{"formula": "Pd6MnV2", "sg": "C2/m", "xc": "GGA-PBEsol", "remark": "doubtful", "density of states within about 0.2 eV of the Fermi energy [states/eV per atom]": 0.843, "degree of spin polarisation around EF [%]": -12.19, "maximum local spin moment [μ_B]": 3.237}
{"formula": "RhMg2Si", "sg": "P63/mmc", "xc": "rev-vdW-DF2", "density of states within about 0.2 eV of the Fermi energy [states/eV per atom]": 0.193}
{"formula": "InTeS2", "sg": "R-3m", "xc": "GGA-PBEsol", "density of states within about 0.2 eV of the Fermi energy [states/eV per atom]": 0.331, "mean magnitude of the group velocity on the Fermi surface [10⁵ m/s]": 5.644, "Hill shear modulus [GPa]": 11.43, "Young's modulus (Voigt–Reuss–Hill average) [GPa]": 32.30, "elastic modulus C11 [GPa]": 63.49, "elastic modulus C12 [GPa]": 52.72}
{"formula": "AlNiCoTa (110) surface", "sg": "F-43m", "case": "4.2 Å film", "xc": "HSE", "density of states within about 0.2 eV of the Fermi energy [states/eV per atom]": 0.883}